PBEsol predicts that Cl substituting for Al at the Σ5 (310)[001] symmetric tilt grain boundary in RhAl with the CsCl structure (solute coverage of one atom per 0.84 nm²) (remark: not checked against measurements; the solute relaxes over 1 Å off that site) has a solute binding energy at the most stable site relative to a substitutional site in bulk RhAl, negative if bound of -1.91 eV.